First-principles data

rhombohedral CdY₂SiO₆ [R3̄] by LDA (remark: doubtful: it includes the strain energy of another functional's geometry) → formation energy -3.10 eV/atom